Simulation summary

HSE06 on r²SCAN geometries run on amorphous InGaZnO4 (cooled at 3 K/ps), In atom (bonded to 6 O; 3.98 Å from the defect) at an O vacancy (charge +2; the missing O was bonded to 1 In, 2 Ga and 1 Zn; nearest metals In at 2.2 Å, Zn at 2.4 Å, Ga at 2.5 Å, Ga at 2.8 Å and In at 3.1 Å) (remark: such values missed their lab check, which had only other elements; a learned potential made the glass) finished: ¹¹⁵In quadrupolar coupling constant C_Q = -93 MHz